First-principles data

Q: What does CCSD(T)//ωB97X-D3(BJ) give for dissociative ionization of gaseous La(SiH3)Cl2 to LaCl2⁺ + SiH3 + 2e⁻ by electron impact (remark: not checked against measurements)?
A: The 0 K thermochemical threshold energy is 8.30 eV.

Task: estimate the CCSD(T)//ωB97X-D3(BJ) result for the gas-phase dissociative ionization e⁻ + BMeF → BF⁺ + CH3 + 2 e⁻ (remark: not checked against measurements).
Answer: 0 K thermochemical threshold energy 13.09 eV

Q: What does r2SCAN-D4//ωB97X-D3(BJ) give for the gas-phase dissociative ionization e⁻ + Mo(cod) → Mo⁺ + cod + 2 e⁻ (cod: 1,5-cyclooctadiene) (remark: not checked against measurements)?
A: The 0 K thermochemical threshold energy is 9.26 eV.

Q: What does r2SCAN-D4//ωB97X-D3(BJ) give for the gas-phase ion-pair formation e⁻ + nBuSH → nBu⁺ (rearranged) + SH⁻ + e⁻ (parent molecule: 1-butanethiol) (remark: not checked against measurements)?
A: The 0 K thermochemical threshold energy is 7.79 eV.

Task: estimate the r2SCAN-D4//ωB97X-D3(BJ) result for the gas-phase dissociative ionization e⁻ + C5Me5 → C9H12⁺ (SMILES CC1=C(C)C(C)=C(C)[C]1) + CH3 + 2 e⁻ (parent molecule: pentamethylcyclopentadienyl radical) (remark: not checked against measurements; a ground state's spin is unsure).
Answer: 0 K thermochemical threshold energy 11.13 eV

Q: What does r2SCAN-D4//ωB97X-D3(BJ) give for the gas-phase dissociative electron attachment e⁻ + NiF(dmap) → NiF + dmap⁻ (dmap: 1-dimethylamino-2-propoxo) (remark: not checked against measurements; an electronic state is unsure)?
A: The 0 K thermochemical threshold energy is 3.11 eV.

Task: estimate the ωB97M-V//ωB97X-D3(BJ) result for dissociative electron attachment to gas-phase SnH(NH2) forming NH2⁻ and SnH (remark: not checked against measurements).
Answer: 0 K thermochemical threshold energy 2.50 eV

Task: estimate the r2SCAN-D4//ωB97X-D3(BJ) result for the gas-phase dissociative electron attachment e⁻ + GaCl(NEt2) → GaCl⁻ + NEt2 (remark: not checked against measurements).
Answer: 0 K thermochemical threshold energy 0.51 eV

Task: estimate the PBE0-D3(BJ)//ωB97X-D3(BJ) result for the gas-phase dissociative ionization e⁻ + InHMeCl → InHCl + CH3⁺ + 2 e⁻ (remark: not checked against measurements).
Answer: 0 K thermochemical threshold energy 12.59 eV

Q: What does r2SCAN-D4//ωB97X-D3(BJ) give for the gas-phase ion-pair formation e⁻ + mmp → CH3OCH2C(CH3)2⁺ + O⁻ + e⁻ (parent molecule: 1-methoxy-2-methyl-2-propoxyl radical) (remark: not checked against measurements)?
A: The 0 K thermochemical threshold energy is 9.17 eV.

Task: estimate the B2GP-PLYP-D3(BJ)//ωB97X-D3(BJ) result for the gas-phase dissociative ionization e⁻ + TaO(OMe) → TaO + OCH3⁺ (rearranged) + 2 e⁻ (remark: not checked against measurements).
Answer: 0 K thermochemical threshold energy 11.79 eV

Task: estimate the PBE0-D3(BJ)//ωB97X-D3(BJ) result for the gas-phase dissociative electron attachment e⁻ + AlCl2(NMe2) → AlCl(NMe2)⁻ + Cl (remark: not checked against measurements).
Answer: 0 K thermochemical threshold energy 3.31 eV

Q: What does B2GP-PLYP-D3(BJ)//ωB97X-D3(BJ) give for the gas-phase dissociative electron attachment e⁻ + AlMe2(NH2) → AlMe(NH2)⁻ + CH3 (remark: not checked against measurements)?
A: The 0 K thermochemical threshold energy is 2.65 eV.

Q: What does B2GP-PLYP-D3(BJ)//ωB97X-D3(BJ) give for the gas-phase dissociative electron attachment e⁻ + AuMe3(PMe3) → AuMe2(PMe3)⁻ (as loosely held pieces) + CH3 (remark: not checked against measurements)?
A: The 0 K thermochemical threshold energy is 0.56 eV.

Task: estimate the r2SCAN-D4//ωB97X-D3(BJ) result for the gas-phase dissociative ionization e⁻ + SbH2(vinyl) → SbH(vinyl)⁺ + H + 2 e⁻ (remark: not checked against measurements).
Answer: 0 K thermochemical threshold energy 10.52 eV

Q: What does B2GP-PLYP-D3(BJ)//ωB97X-D3(BJ) give for the gas-phase ion-pair formation e⁻ + Zr(vinyl)(OMe)3 → Zr(vinyl)(OMe)2⁺ + OCH3⁻ + e⁻ (remark: not checked against measurements)?
A: The 0 K thermochemical threshold energy is 9.20 eV.